r2SCAN+D3(BJ)-ATM+SOC predicts that a (010)-oriented surface of Hf<sub>2</sub>TiMoN<sub>2</sub> (Amm2) (slab thickness = 11.2 Å) has a work function of 3.80 eV.